DFT results

compound  case  functional  remark  dissociation energy at 0 K [eV]
gas-phase elimination of an atomic hydrogen anion from Zr(O)H2⁻ to leave Zr(O)H  -  ωB97M-V//ωB97X-D3(BJ)  not checked against measurements  3.59
gas-phase elimination of an atomic fluorine anion from NbOF3⁻ to leave NbOF2  -  ωB97M-V//ωB97X-D3(BJ)  not checked against measurements  4.02
gas-phase dissociation InMe3(OH2)⁻ (in loosely held pieces) → InMe2(OH2)⁻ (as loosely held pieces) + CH3  -  ωB97M-V//ωB97X-D3(BJ)  not checked against measurements  1.64
removal of one neutral chlorine atom from gaseous MgCl(NCO)⁻ to leave Mg(NCO)⁻  -  ωB97M-V//ωB97X-D3(BJ)  not checked against measurements  4.18
dissociation of gas-phase CF3NF2⁺ into NF2CF2⁺ and F  parent molecule: pentafluoromethylamine  ωB97M-V//ωB97X-D3(BJ)  not checked against measurements  2.78
gas-phase elimination of an atomic hydrogen anion from BaH2⁻ to leave BaH  -  ωB97M-V//ωB97X-D3(BJ)  not checked against measurements  2.28
OH neutral loss (SnH(OH)3⁻ → SnH(OH)2⁻, gas phase)  -  ωB97M-V//ωB97X-D3(BJ)  not checked against measurements  2.10
the gas-phase dissociation GeClBr⁺ → GeBr + Cl⁺  -  ωB97M-V//ωB97X-D3(BJ)  not checked against measurements  7.14
dissociation of gas-phase RhBr(CO)3⁺ into Rh(CO)3⁺ and Br  -  ωB97M-V//ωB97X-D3(BJ)  not checked against measurements  1.59
splitting of Rh(CO)3⁺ in vacuum into neutral Rh(CO)2 and the CO cation  -  ωB97M-V//ωB97X-D3(BJ)  not checked against measurements  8.20
gas-phase dissociation 1-C6H12⁺ → CH2CHCH2CH2⁺ (rearranged) + C2H5  parent molecule: 1-hexene  ωB97M-V//ωB97X-D3(BJ)  not checked against measurements  1.13
the gas-phase dissociation HfF⁺ → Hf + F⁺  -  ωB97M-V//ωB97X-D3(BJ)  not checked against measurements; spin-contaminated; an atom's spin-orbit lowering may be too small  17.15